Sc2AsPO6 (#160) by r²SCAN+D3(BJ) => energy of formation -2.7 eV/atom
InGaAlP3 (#20) by DFT-PBEsol => energy of formation -0.4 eV/atom
Ni3PdAg (#15) by DFT-HSE06 (remark: doubtful: the cell isn't fully relaxed) => energy of formation -0.1 eV/atom
InGaAlN3 (#156) by rSCAN (remark: doubtful: it includes the strain energy of another functional's geometry) => energy of formation -0.7 eV/atom
AuInSSe (#24) by SCAN+rVV10 (remark: doubtful: it includes the strain energy of another functional's geometry) => energy of formation -0.3 eV/atom
Sc3Ni2Hg (#123) by SevenNet-l3i5 (machine-learned potential) => energy of formation -0.5 eV/atom
BaSr (P-3m1) by DFT-r2SCAN => energy of formation 0.0 eV/atom
BaPt2Zn4 (I4/mmm) by SCAN => energy of formation -0.4 eV/atom
Mn2GeTe4 (#121) by SevenNet-l3i5 (machine-learned potential) (remark: doubtful: it relaxed to a cell whose proportions differ from the given one's by over 8%) => energy of formation -0.1 eV/atom
YGaCO (P63mc) by WC => energy of formation -1.4 eV/atom
Ag2HgZrS2TeSe (#1) by DFT (LDA) (remark: doubtful: it includes the strain energy of another functional's geometry) => energy of formation -0.5 eV/atom
KIrSe2 (#164) by DFT-HSE06 => energy of formation -0.8 eV/atom